Pd4SiP (110) surface (space group No. 141), thickness t = 6.0 Å; DFT-PBEsol (remark: doubtful); DOS within ~0.2 eV of EF: 0.483 states/eV per atom
La2AgZn3Ga4 (space group P-4m2), neutral Zn vacancy (5-fold site), 30-atom cell; r2SCAN+SOC; DOS within ~0.4 eV of EF: 0.425 states/eV per atom
CuGaSTe (space group No. 9); DFT-HSE06; shortest interatomic distance: 2.322 Å
In4AlN5 (100) surface (space group No. 119), thickness t = 6.9 Å; DFT-r2SCAN (remark: doubtful: the cells may differ in a second way, such as a distortion that only some of them made, so their differences needn't come from the stated change); calculated lowest direct bandgap: 0.811 eV
Cu4As (space group I4/m); PET-MAD-S 1.6 (machine-learned potential); atomic volume: 12.5 Å^3/atom
TiSn2S2Se4 (space group P-3m1); r2SCAN+D3(BJ)-ATM; calculated HOMO-LUMO gap: 0.158 eV
dicobalt boride (space group No. 140), silicon atom occupying a cobalt lattice site (SiCo), 25% Si doping; OFR2; DOS within ~0.4 eV of EF: 0.626 states/eV per atom; spin polarisation in the vicinity of the Fermi level: -20.19 %; total spin moment ms of the cell: 0.590 Bohr magnetons; highest spin moment of any atom: 0.302 Bohr magnetons
Ti2ZnO (space group No. 63); MACE-MPA-0 (machine-learned potential) (remark: without LO-TO splitting); top zone-centre optical mode: 368 cm-1